DFT results

At the LDA+U level, KTmS2 [R-3m] shows an average electron speed at the Fermi level of 1.070 10⁵ m/s.